DFT-r2SCAN run on Mo3Si [Pm-3n, #223], W_Si finished: W Bader charge = -0.19 e, W magnetic moment = 0 μB, Ω_rel = 6.4 Å3, shortest W-Mo interatomic distance = 2.77 Å
ωB97X-D3(BJ) run on the gas-phase protolysis TiBr2Cl2 + HCl → TiBrCl3 + HBr finished: new Ti–Cl bond length in the first product = 2.15 Å, Ti–Cl Mayer bond order in the first product (new bond) = 1.21, Hirshfeld atomic charge of titanium in product 1 = 0.39 e, length of the newly formed H–Br bond in the second product = 1.42 Å, Mayer's bond order for the new hydrogen-bromine bond in the second-listed product = 0.99
PBE0-D3(BJ)//ωB97X-D3(BJ) run on the gas-phase dissociation Sc(SMe)3 → Sc(SMe)2 + SMe (remark: not checked against measurements) finished: ΔE_diss(0 K) = 3.75 eV
r2SCAN+rVV10 run on amorphous phase of GeO2, one H2O molecule, at one cell's bottleneck, in a ring of 11 Ge and 11 O atoms, centred 2.18 Å from the nearest atom of the undisturbed glass, closest contact H to O 1.89 Å, at the transition state (remark: a learned potential made the glass) finished: highest harmonic frequency of the guest (host atoms fixed) = 3780 cm^-1, 2nd highest harmonic frequency from the guest-only partial Hessian = 3670 cm^-1, 3rd highest guest harmonic frequency in the frozen-host approximation = 1600 cm^-1, 4th highest harmonic frequency of the guest (host atoms fixed) = 650 cm^-1, 5th highest harmonic frequency of the guest (host atoms fixed) = 560 cm^-1, 6th highest harmonic frequency of the guest (host atoms fixed) = 350 cm^-1
r2SCAN + T-matrix and Boltzmann transport run on 4H-SiC [P63mc], Cu on Si's site, 4H polytype, hexagonal (h) Si site, charge -2, 1 unpaired electron, no free-carrier scattering, 1e20 defects/cm³ (remark: this method missed its lab check on dopants that give free carriers; the defect's scattering is probably a little low; leaves out scattering by the defect's spin or reorientation; rough, as its electronic state depends on the k-points; sensitive to a small gap between the defect's levels) finished: average rate of phonon scattering by defects at 2 THz from bond-stiffness changes alone = 0.76 ns⁻¹, average rate of phonon scattering by defects at 3 THz from bond-stiffness changes alone = 4.3 ns⁻¹, average rate of phonon scattering by defects at 4 THz from bond-stiffness changes alone = 17 ns⁻¹, average rate of phonon scattering by defects at 6 THz from bond-stiffness changes alone = 150 ns⁻¹, average rate of phonon scattering by defects at 8 THz from bond-stiffness changes alone = 180 ns⁻¹, average rate of phonon scattering by defects at 12 THz from bond-stiffness changes alone = 110 ns⁻¹
binary-encounter-Bethe (BEB) theory on G0W0 levels//ωB97X-D3(BJ) run on gaseous InMe3(SMe2), name: (dimethyl sulfide)trimethylindium (remark: this method missed its lab check) finished: total electron ionization (EI) cross-section maximum = 25.3 Å²
HSE06 on r2SCAN geometries run on amorphous Ga-Zn oxide (Ga:Zn = 1:2), H atom (neighbours Ga at 1.60 Å (which has 3 O), Zn at 1.82 Å (3 O); nearest O at 2.64 and 2.66 Å) at an O vacancy holding one H (charge 0; as H on metal; the missing O was bonded to 2 Ga and 1 Zn; nearest metals Zn at 1.6 Å, Ga at 2.0 Å, Ga at 2.6 Å, Ga at 3.2 Å and Zn at 3.2 Å) (remark: not checked against measurements; a learned potential made the glass; it may ionize in a larger cell; this form is never the stable one in HSE06) finished: isotropic part of the ¹H hyperfine tensor = 4.3 MHz, weakest principal hyperfine coupling to the hydrogen-1 nucleus = 3.2 MHz, ¹H hyperfine interaction along the principal axis of second-strongest coupling = 3.5 MHz, ¹H hyperfine interaction along the principal axis of strongest coupling = 6.2 MHz
PBEsol on HSE06 geometries run on Si-I, Ge_Si-Cu_i complex, charge 0, spin 1/2, about C2v symmetry, nucleus: Si with 3 Si at 2.35 to 2.38 Å, 1 Ge at 2.44 Å and 1 Cu at 2.45 Å, 2.45 Å from the atom with the most spin, mean of 2 alike (remark: probably depends on the cell's size; the isotropic part lacks core polarization) finished: A_iso(²⁹Si) = -24.1 MHz, axial spin-dipolar term b of the ²⁹Si A-tensor (A∥ = a_iso + 2b) = 0.09 MHz
binary-encounter-Bethe (BEB) theory on G0W0 levels//ωB97X-D3(BJ) run on gaseous GeCl2(OH), name: dichloro(hydroxo)germanium (remark: this method missed its lab check) finished: total electron ionization (EI) cross-section maximum = 11.8 Å²
r2SCAN on HSE06 geometries run on monoclinic ZrO2, Ga_Zr-V_O complex, charge -2, spin 1/2, on the O site with 3 Zr at a mean 2.09 Å, about C1 symmetry, nucleus: Zr with 6 O at 2.11 to 2.26 Å, with the most spin (remark: not checked against measurements) finished: ⁹¹Zr nuclear quadrupole coupling constant (NQCC) = -49.6 MHz
r2SCAN+rVV10 run on α-AlF3(01-12) with one extra AlF3 formula unit, added Al atom (originally bonded to 5 F) carrying 3 CF3COO (the surface has 3 F fewer), cell area 1.92 nm² (remark: a state may be metastable) finished: Bader charge of the Al atom = 2.63 e, combined Bader charge of the ligands = -2.61 e, Al atom outward displacement = 1.00 Å, shortest Al-surface bond distance, d_min = 1.80 Å, number of remaining Al–surface bonds = 1
rev-vdW-DF2 run on β-Si3N4(0001) (NH2: 6.0 nm⁻², NH: 6.0 nm⁻²), band of the wag of NH2 bonded to Hf and Si (mixed with the twist of NH2 bonded to Hf and Si; antisymmetric Si-N stretch of N bonded to Hf and two Si; the 2nd highest in wavenumber of 4 such; one mode per cell) at the reacting site after the step N-H* + HfI4 → N-HfI3* + HI, simulation cell of 1.5 nm² (remark: such values missed their lab check in r2SCAN+rVV10; the product may have lower forms) finished: harmonic wavenumber = 1014 cm^-1